First-principles data

Q: What does HISS give for TaPd in Pmma?
A: The average DOS within approximately ±0.2 eV of the Fermi level is 0.683 states/eV per atom and the avg. Fermi velocity v_F is 4.610 10⁵ m/s.

Q: What does SevenNet-0+D3(BJ) (machine-learned potential) give for Cs2YbCl4 in I4/mmm (+0.75% biaxial strain in the (001) plane) (remark: without LO-TO splitting)?
A: The highest optical phonon frequency at Γ is 229 cm^-1.

Q: What does MACE-MPA-0 (machine-learned potential) give for Au₂TiSe₃ in Imm2?
A: The mean atomic volume is 25.8 Å3/atom.

Task: estimate the DFT-r2SCAN result for Sc4Zr in I4/m.
Answer: theoretical bandgap energy 0.00 eV

Q: What does r²SCAN-L give for NiCu2Pt in P4/mmm?
A: The E_f is -0.07 eV/atom.

Task: estimate the DFT-r2SCAN result for Y₂SiSe in R-3m.
Answer: E_f -1.53 eV/atom

Task: estimate the DFT-HSE06 result for V₃W₅ in Im-3m (remark: without LO-TO splitting).
Answer: highest optical phonon frequency at Γ 307 cm^-1

Task: estimate the DFT-PBEsol result for La₂Rh₂Ag in P2/m (+1.2% isotropic strain within the (001) plane) (remark: doubtful: it relaxed to a cell whose proportions differ from the given one's by over 8%; without LO-TO splitting).
Answer: highest optical phonon frequency at Γ 173 cm^-1